Calculated properties

r²SCAN with HSE06's shift run on melt-quenched amorphous Ge–Si–Te (23 at.% Ge, 25 at.% Si and 52 at.% Te) (remark: a learned potential made the glass; this method failed a lab check: Tauc gap, between like materials) finished: computed Tauc band gap = 0.822 eV
r²SCAN with HSE06's shift run on melt-quenched amorphous AlTiSiOx (Al:Ti:Si = 68:20:12) (remark: a learned potential made the glass) finished: computed Tauc band gap = 4.273 eV, real part of the refractive index at 633 nm = 1.819
r²SCAN with HSE06's shift run on melt-quenched amorphous hafnium silicon zirconium oxide (Si/(Hf+Si+Zr) = 0.38, Zr/(Hf+Si+Zr) = 0.23) (remark: a learned potential made the glass) finished: computed Tauc band gap = 5.689 eV, real part of the refractive index at 633 nm = 1.864
r²SCAN with HSE06's shift run on melt-quenched amorphous TaTiSiOx (Ta:Ti:Si = 78:17:5) (remark: a learned potential made the glass) finished: computed Tauc band gap = 4.401 eV, real part of the refractive index at 633 nm = 2.122
r²SCAN with HSE06's shift run on melt-quenched amorphous Ge–Sb–Te–Se (14 at.% Ge, 30 at.% Sb, 16 at.% Te and 40 at.% Se) (remark: a learned potential made the glass; this method failed a lab check: Tauc gap, between like materials) finished: computed Tauc band gap = 0.958 eV
r²SCAN with HSE06's shift run on amorphous Al71Si29 oxynitride with 18% N (remark: a learned potential made the glass) finished: computed Tauc band gap = 5.497 eV, real part of the refractive index at 633 nm = 1.709
r²SCAN with HSE06's shift run on amorphous Zr70Sr30 oxynitride with 20% N (remark: a learned potential made the glass) finished: computed Tauc band gap = 3.768 eV, real part of the refractive index at 633 nm = 2.198
r²SCAN with HSE06's shift run on melt-quenched amorphous HfLaYOx (Hf:La:Y = 58:35:7) (remark: a learned potential made the glass) finished: computed Tauc band gap = 5.475 eV, real part of the refractive index at 633 nm = 2.054